formula & space group & functional & bulk modulus [GPa] \\
\hline
LaInZnTe2Se & Pm & MACE-MPA-0 (machine-learned potential) & 16 \\
Co-Pt-Pd compound Co₃PtPd₂ & C2/m, monoclinic & MACE-MPA-0 (machine-learned potential) & 202 \\
Ba-Au-Sn compound Ba₂Au₂Sn & Immm, orthorhombic & DFT (PBEsol) & 48 \\
zirconium ruthenium telluride Zr₆RuTe₂ & P6̄2m, hexagonal & hybrid DFT (HSE06) & 125 \\
cesium rubidium bismuth sulfide CsRbBi₂S₄ & C2, monoclinic & PET-MAD-S 1.6 (machine-learned potential) & 14 \\
Hf-Pd-Ni compound HfPdNi & I4mm, tetragonal & DFT (PBEsol) & 178 \\
Ta-Nb-Al compound TaNb₂Al & P4/mmm, tetragonal & PET-MAD-S 1.6 (machine-learned potential) & 149 \\
TlAu3O6 & C2/m & SevenNet-0+D3(BJ) (machine-learned potential) & 66 \\
magnesium gold phosphide MgAuP & P3m1, trigonal & DFT (PBEsol) & 78 \\
TiNi5Cu2 & I4/mmm & MACE-MPA-0 (machine-learned potential) & 164 \\
Ti-V-Ir compound TiV₂Ir & F4̄3m, cubic & DFT (PBEsol) & 232 \\
magnesium lanthanum nitride MgLa₂N₂ & I4/mmm, tetragonal & PET-OMat-S (machine-learned potential) & 82 \\